Computed values

mBJ predicts that Ga2Al3P3As2 (Imm2) (at 2 GPa) has a calculated energy gap of 2.19 eV.